Computed values

formula  symmetry  method  theoretical least direct gap by G0W0 with spin-orbit coupling [eV]  theoretical excess of the least direct gap over the band gap by G0W0 with spin-orbit coupling [eV]
SbI3F6  C2, #5  G₀W₀@r²SCAN (with r²SCAN's spin-orbit coupling added)  3.66  0.20
Tl2CdSnTe4  I-42m, #121  G₀W₀@r²SCAN (with r²SCAN's spin-orbit coupling added)  1.06  0.14